Task: estimate the PET-OMAD-S (machine-learned potential) result for Au2MoO4 in Fd-3m.
Answer: wavenumber of the lowest-lying optical phonon at the Brillouin zone centre (negative if imaginary) -142.4 cm⁻¹

Q: What does PBEsol give for Hf7SiC2N2 in Pmm2?
A: The formation energy is -0.81 eV atom⁻¹.

Task: estimate the PBEsol result for Ti2Pt2In in P4/mbm (remark: doubtful).
Answer: real refractive index (589 nm) 3.185

Task: estimate the r2SCAN result for MgMnGe in P4/nmm.
Answer: net magnetic moment μ 1.16 μB per atom

Q: What does OFR2 give for Mn3IrRhSe8 in Cm (at 2 gigapascals) (remark: not the ground state)?
A: The net magnetic moment μ is 0.81 μB per atom.

Q: What does HSE06+D3 give for SnS2 in R-3m (+2.4% uniaxial strain along [1-100])?
A: The calculated direct gap Eg,dir is 2.304 eV, the E(ε) − E(0) is 4.706 meV/atom and the applied uniaxial stress (σ > 0 for tension) is 2.737 GPa.
When unstrained SnS2 (CdI2 type, P-3m1) is measured, the smallest direct gap is 2.88 eV (single crystal, forbidden direct transitions, optical absorption).

Task: estimate the HISS result for Nb5VRhNi in Pmm2.
Answer: DOS near EF (about ±0.2 eV) 0.538 states/eV per atom

Task: estimate the r2SCAN+rVV10+SOC result for C2H4O2SSe in Pc (at 4.5 gigapascals).
Answer: electron effective mass 0.82 mₑ

Q: What does PBEsol give for RuZrNbN2 in R3m?
A: The DOS near EF (about ±0.2 eV) is 0.554 states/eV per atom.

Q: What does rVV10 give for B3N2As in R32?
A: The formation energy is -0.51 eV atom⁻¹.

Task: estimate the HSE06 result for SrPt2O6 in P-31m.
Answer: calculated electronic band gap 0.00 eV

Q: What does PBEsol give for Si3GeC6 in Cm?
A: The calculated electronic band gap is 0.15 eV.

Q: What does PBEsol give for MoFe3B4 in Pm?
A: The formation energy is -0.42 eV atom⁻¹.

Q: What does optB86b-vdW give for Re3Si in Fm-3m?
A: The DOS near EF (about ±0.2 eV) is 0.832 states/eV per atom, the average Fermi velocity is 3.774 10⁵ m/s, the isotropic shear modulus μ (Hill approximation) is 42.90 GPa, the Young's modulus E in the Hill approximation is 123.2 GPa, the c11 is 380.1 GPa and the c12 is 292.9 GPa.

Q: What does SevenNet-l3i5 (machine-learned potential) give for HfZrSn2S8 in C2/m (+1.2% isotropic strain within the (001) plane)?
A: The cell volume per atom is 24.7 Å³/atom.

Task: estimate the PBEsol result for CoCu2In4 in R-3m.
Answer: calculated electronic band gap 0.00 eV

Q: What does r2SCAN+rVV10 give for TaHf2S3Se3 in Cm?
A: The DOS near EF (about ±0.2 eV) is 0.315 states/eV per atom.

Q: What does HSE06 give for Ba2ZnAsBi in P21/m (-3% isotropic strain within the (010) plane)?
A: The cell volume per atom is 34.8 Å³/atom.

Q: What does PET-OMat-S (machine-learned potential) give for SrCaPd2Al4Si2 in C2 (-1.2% biaxial strain in the (100) plane)?
A: The cell volume per atom is 19.0 Å³/atom.

Q: What does BEEF-vdW give for UPt2Sn in P63/mmc (+1.6% isotropic strain within the (0001) plane)?
A: The calculated electronic band gap is 0.00 eV.
As measured, unstrained UPt2Sn (ZrPt2Al type, P63/mmc) has a band gap of 0 eV (a metal, no gap).

Task: estimate the PBEsol result for Rh4AgCu in Amm2 (on the lattice of Co4AgCu).
Answer: DOS near EF (about ±0.2 eV) 1.396 states/eV per atom, isotropic shear modulus μ (Hill approximation) 127.5 GPa, Young's modulus E in the Hill approximation 352.4 GPa, ν_VRH 0.382, longitudinal wave velocity of the polycrystalline aggregate 6.955 km/s and polycrystalline shear wave velocity 3.035 km/s

Q: What does AM05 give for copper molybdate in P2/c?
A: The net magnetic moment μ is 0.00 μB per atom.

Task: estimate the vdW-DF-cx result for FeIr6Al in P4/mmm (spiral order, spins rotating in 120° steps) (remark: doubtful).
Answer: energy relative to the FM-initialized state -16.69 meV per Fe atom

Task: estimate the r2SCAN result for C18H16N2O4 in P-1 (remark: doubtful).
Answer: electron effective mass 3.11 mₑ